According to DFT (r2SCAN), Ni2HfSi2 (I4/mmm) has an average Bader volume per Hf atom of 13.5 Å³, an average Bader volume per Ni atom of 12.7 Å³ and an average Bader volume per Si atom of 13.9 Å³. According to r2SCAN+rVV10, GaNiTe2 (I-42d) has an average Bader volume per Ni atom of 16.2 Å³, an average Bader volume per Ga atom of 18.7 Å³ and an average Bader volume per Te atom of 33.9 Å³. According to r2SCAN+rVV10, C6H2N6O2 (P2_1/c) has an average Bader volume per C atom of 7.6 Å³, an average Bader volume per H atom of 2.2 Å³, an average Bader volume per O atom of 17.5 Å³ and an average Bader volume per N atom of 12.8 Å³. According to r2SCAN+rVV10, CeCd2I8 (C2/m) has an average Bader volume per Ce atom of 20.5 Å³, an average Bader volume per Cd atom of 22.6 Å³ and an average Bader volume per I atom of 49.2 Å³.